At the DFT-PBEsol level, Cd2Hg3Zn3S8 [P3m1, no. 156] (remark: doubtful: the gap is so narrow that the bands may be inverted) shows an electron effective mass of 0.07 electron masses.
According to r2SCAN+D3(BJ)-ATM, LuScSe2O6F2 [Pm, no. 6] (remark: doubtful: it includes the strain energy of another functional's geometry) has a formation energy of -2.51 eV per atom.
At the vdW-DF-C09 level, La2Te2S [R-3m] shows a lowest optical phonon at the zone centre (negative if imaginary) of 49.89 cm⁻¹.
At the v2-sregTM level, MgTiAu2 [P63/mmc] shows a density of states within about 0.2 eV of the Fermi level of 0.586 states/eV per atom.
At the DFT-r2SCAN level, GdTaSbO [P4/nmm, no. 129] shows a formation energy of -1.79 eV per atom.
At the DFT-r2SCAN level, BeZn4SSe4 [R3m, no. 160] shows a hole mass (harmonic mean over directions) of 0.374 m_e.
According to SevenNet-0 (machine-learned potential), Rb2TiF4Cl2 [C2/m, no. 12] (remark: without LO-TO splitting) has a highest zone-center phonon of 574 cm⁻¹.
At the DFT-r2SCAN level, RbMgBiCl6 [P312] shows a static dielectric constant of 7.3.
According to PET-OMat-S (machine-learned potential), purple plague (AuAl2) [Fm-3m] has a lowest optical phonon at the zone centre (negative if imaginary) of 203.3 cm⁻¹.
According to DFT-r2SCAN, Rb3Ag2AuCl6 [C2/m, no. 12] (remark: doubtful) has a hole mass (harmonic mean over directions) of 3.681 m_e.
At the DFT-PBEsol level, Hf2NiGa [P4/mmm, no. 123] (remark: without LO-TO splitting) shows a highest zone-center phonon of 193 cm⁻¹.
According to SevenNet-l3i5+D3(BJ) (machine-learned potential), HgMg3Te4 [Amm2] (+2% uniaxial strain along [001]) has a volume of 33.7 Å³ per atom.